Relaxed structures from a DFT study of the reaction HBr* → Br* + H* on Al-terminated Al3Ta(110) precovered with 7.2 Br per nm²

They can include metastable forms and reference structures, such as a clean host or a free molecule. Learned potentials proposed many of the starting structures, and made any amorphous part.

A slab (Al66Br10Ta18), relaxed in rev-vdW-DF2 with the first 48 atoms held:
94
Lattice="10.8783 0 0 -2.7196 12.8247 0 0 0 25" pbc="T T F"
Al 1.36 2.138 6
Al 4.079 2.138 6
Al 6.799 2.138 6
Al 9.518 2.138 6
Al -1.36 6.412 6
Al 1.36 6.412 6
Al 4.079 6.412 6
Al 6.799 6.412 6
Al -1.36 10.687 6
Al 1.36 10.687 6
Al 4.079 10.687 6
Al 6.799 10.687 6
Al 0 0 7.36
Ta 2.72 0 7.36
Al 5.439 0 7.36
Ta 8.159 0 7.36
Ta 0 4.275 7.36
Al 2.72 4.275 7.36
Ta 5.439 4.275 7.36
Al 8.159 4.275 7.36
Al 0 8.55 7.36
Ta 2.72 8.55 7.36
Al 5.439 8.55 7.36
Ta 8.159 8.55 7.36
Al 1.36 2.138 8.72
Al 4.079 2.138 8.72
Al 6.799 2.138 8.72
Al 9.518 2.138 8.72
Al -1.36 6.412 8.72
Al 1.36 6.412 8.72
Al 4.079 6.412 8.72
Al 6.799 6.412 8.72
Al -1.36 10.687 8.72
Al 1.36 10.687 8.72
Al 4.079 10.687 8.72
Al 6.799 10.687 8.72
Ta 0 0 10.079
Al 2.72 0 10.079
Ta 5.439 0 10.079
Al 8.159 0 10.079
Al 0 4.275 10.079
Ta 2.72 4.275 10.079
Al 5.439 4.275 10.079
Ta 8.159 4.275 10.079
Ta 0 8.55 10.079
Al 2.72 8.55 10.079
Ta 5.439 8.55 10.079
Al 8.159 8.55 10.079
Al 4.068 2.139 11.41
Al 6.815 2.146 11.412
Al -1.362 6.425 11.431
Al 1.368 6.425 11.394
Al 4.071 6.403 11.447
Al 6.787 6.4 11.411
Al 1.367 10.663 11.407
Al 4.069 10.665 11.43
Al 6.791 10.673 11.425
Al -1.354 10.667 11.45
Al 1.349 2.165 11.574
Al 9.531 2.175 11.581
Ta 5.431 4.268 12.727
Ta 0.007 4.392 12.68
Ta 8.141 8.52 12.707
Ta 2.72 8.505 12.848
Ta -0.002 12.805 12.773
Ta 5.449 12.813 12.767
Al 2.714 4.229 12.913
Al 5.437 8.527 12.942
Al 8.165 12.786 12.908
Al 8.161 4.283 12.966
Al -0.023 8.498 12.967
Al 2.727 12.815 13.016
Al 1.242 10.755 14.031
Al 4.102 2.143 14.085
Al 6.789 2.155 14.083
Al 1.335 6.342 14.095
Al 6.83 6.43 14.111
Al 6.856 10.584 14.133
Al 4.214 10.763 14.112
Al 9.501 6.403 14.233
Al -1.393 10.551 14.208
Al 4.094 6.306 14.277
Al 1.699 0.986 15.028
Al 9.199 1.011 15.02
Br 0.022 3.033 15.015
Br 2.647 9.501 15.647
Br 2.337 5.86 16.257
Br 5.729 6.703 16.271
Br 5.9 10.41 16.363
Br 3.354 2.074 16.531
Br 7.583 2.176 16.51
Br -0.702 10.162 16.458
Br 9.439 6.246 16.575
Br 0.009 0.264 16.757
